## ordered Si0.5Ge0.5 (space group P-6m2)
GFN1-xTB (tight binding) results
single-crystal elastic constant C44: 29.76 GPa
Poisson's ratio (Voigt–Reuss–Hill average): 0.292
theoretical Vickers hardness (H_v, empirical model): 5.657 GPa
aggregate compressional wave velocity V_P: 5.933 km s⁻¹
transverse wave speed c_T in a polycrystalline solid: 3.215 km s⁻¹
Debye temperature from elastic constants: 375.2 K

## Co-Ag compound CoAg3 (space group R-3m)
EAM (force field) results
single-crystal elastic constant C44: 35.25 GPa
Poisson's ratio (Voigt–Reuss–Hill average): 0.343
aggregate compressional wave velocity V_P: 4.165 km s⁻¹
transverse wave speed c_T in a polycrystalline solid: 2.036 km s⁻¹
Debye temperature from elastic constants: 272.1 K

## RuIr2Co3 (space group P3m1)
MACE-MPA-0 (machine-learned potential) results
single-crystal elastic constant C44: 99.59 GPa
Poisson's ratio (Voigt–Reuss–Hill average): 0.294
aggregate compressional wave velocity V_P: 5.657 km s⁻¹
transverse wave speed c_T in a polycrystalline solid: 3.055 km s⁻¹
Debye temperature from elastic constants: 432.8 K

## PbGe2 (lead germanide) (space group P-6m2)
PET-MAD-S 1.6 (machine-learned potential) results
single-crystal elastic constant C44: 17.64 GPa

## Hf2Nb2VC5 (hafnium niobium vanadium carbide) (space group R3m)
PET-MAD-S 1.6 (machine-learned potential) results
single-crystal elastic constant C44: 191.7 GPa

## HfTi2C3 (hafnium titanium carbide) (space group I4/mmm)
MACE-MPA-0 (machine-learned potential) results
single-crystal elastic constant C44: 171.3 GPa
Poisson's ratio (Voigt–Reuss–Hill average): 0.189
aggregate compressional wave velocity V_P: 8.053 km s⁻¹
transverse wave speed c_T in a polycrystalline solid: 4.989 km s⁻¹
Debye temperature from elastic constants: 733.7 K

## Ca3NAs (space group Pm-3m)
PBEsol results
single-crystal elastic constant C44: 50.08 GPa
Poisson's ratio (Voigt–Reuss–Hill average): 0.170
aggregate compressional wave velocity V_P: 6.481 km s⁻¹
transverse wave speed c_T in a polycrystalline solid: 4.089 km s⁻¹
Debye temperature from elastic constants: 486.3 K

## ordered InAs0.5Sb0.5 (space group P-4m2), constrained to the In2PSb lattice
r2SCAN results
single-crystal elastic constant C44: 32.73 GPa
Poisson's ratio (Voigt–Reuss–Hill average): 0.324
aggregate compressional wave velocity V_P: 4.048 km s⁻¹
transverse wave speed c_T in a polycrystalline solid: 2.065 km s⁻¹
Debye temperature from elastic constants: 221.2 K